DFT results

Q: What does MACE-MPA-0 (machine-learned potential) give for trigonal MgCaZnO3 (P3m1)?
A: The stiffness matrix element C44 is 16.62 GPa.

Task: estimate the PBE0 result for cubic Ba2YbSbO6 (Fm-3m) (remark: 4f levels left out).
Answer: calculated VBM–CBM gap 5.67 eV

Task: estimate the DFT (r2SCAN) result for orthorhombic CuAlSiO4 (I212121) (external pressure of 3 GPa).
Answer: effective mass of electrons 0.46 m_e

Task: estimate the GFN1-xTB (tight binding) result for NbWSe4 (P-3m1) (-2.4% biaxial strain in the (0001) plane, other dimensions held).
Answer: density of states N(E) averaged over approximately E_F ± 0.4 eV 0.610 states/eV per atom, strain energy per atom 10.07 meV per atom and average in-plane stress (σ_xx + σ_yy)/2 (tensile > 0) -3.926 GPa

Q: What does MACE-MPA-0 (machine-learned potential) give for tetragonal In3O4Cl (P4/mmm)?
A: The formation energy is -1.36 eV per atom.

Task: estimate the DFT-LDA result for orthorhombic hafnium disilicide (Immm).
Answer: formation energy -0.43 eV per atom

Task: estimate the DFT (PBE) result for tetragonal Ru2Cu (P4/mmm) (at the lattice parameters of Al2Cu).
Answer: calculated VBM–CBM gap 0.00 eV

Q: What does MACE-MPA-0 (machine-learned potential) give for tetragonal LaB5C (P4mm) (remark: without LO-TO splitting)?
A: The ω_max(Γ) is 1289 cm-1.

Q: What does DFT-LDA give for tetragonal Co2PdPtCu4 (P4mm) (at the lattice parameters of Co2NiPtCu4)?
A: The magnetization M is 0.45 μ_B/atom.

Task: estimate the DFT (PBE) result for orthorhombic AuCu2Sn (Amm2) ((001) in-plane biaxial strain of +1%).
Answer: volume per atom 16.6 Å3/atom

Q: What does DFT (PBE) give for trigonal PbZn5Se6 (P3m1)?
A: The effective mass of electrons is 0.82 m_e.

Q: What does DFT-LDA give for tetragonal TaVO4 (P-421m) (opposite spins on successive (100) layers) (remark: doubtful: it includes the strain energy of another functional's geometry)?
A: The ΔE with respect to the FM-initialized state is 171.2 meV per V atom.

Q: What does hybrid DFT (HSE06) give for a 2D slab of ZrSnS4?
A: The ionization energy is 7.12 eV.

Task: estimate the rigid-ion Morse (force field) result for orthorhombic ordered Sn0.5Si0.5O2 (Cmmm) ((001) in-plane biaxial strain of -0.5%) (remark: without LO-TO splitting).
Answer: ω_max(Γ) 950 cm-1

Task: estimate the DFT-LDA result for rhombohedral Hf2Ta3C5 (R-3m) (under biaxial strain of +2% in the (0001) plane, other dimensions fixed).
Answer: density of states N(E) averaged over approximately E_F ± 0.2 eV 0.284 states/eV per atom

Q: What does DFT (PBEsol) give for hexagonal nickel monogermanide (P63/mmc)?
A: The formation energy is -0.33 eV per atom.